BiPdRh (P4/nmm, #129) was studied in hybrid DFT (HSE06), where its lowest optical phonon at the zone centre (negative if imaginary) equals 53.64 cm⁻¹. Within DFT (PBEsol), PtV (Pm-3m, #221) (cell parameters taken from TiPt) is found to have an extinction coefficient at 589 nm of 2.529. Al3PdRh2Zr3 (P-62m, #189) was studied in PBEsol+DMFT, where its largest lasting moment of a d shell in the paramagnet equals 0.041 μB, its largest instantaneous moment of a d shell equals 1.220 μB and its mass enhancement of the quasiparticles equals 1.022. Within r²SCAN-L, Al3Co2RhHf3 (P-62m, #189) is found to have a calculated band gap of 0.00 eV. Al2NiCu2B2 (Cmmm, #65) was studied in RPA@r²SCAN (remark: doubtful: it includes the strain energy of another functional's geometry), where its formation energy equals -0.01 eV/atom. Within HSEsol, W8Ta2Hf (C2/m, #12) ([001] axis strained uniaxially by +1.5%) is found to have a calculated band gap of 0.00 eV. YGe2TaO8 (I-4m2) (+1.5% uniaxial strain along [001]) was studied in DFT (PBEsol), where its lattice constant a equals 6.745 Å, its lattice constant c equals 6.328 Å, its density equals 6.265 g/cm³, its mean distance to the nearest neighbour equals 1.836 Å, its shortest distance from Y to its first shell of neighbours equals 2.200 Å and its longest distance from Y to its first shell of neighbours equals 2.403 Å. Within rev-vdW-DF2, GeAsSe (Pnna, #52) ((001) plane strained biaxially by +1.5%) is found to have an energy relative to the unstrained cell of 2.680 meV/atom and a mean in-plane stress, positive in tension of 1.139 GPa.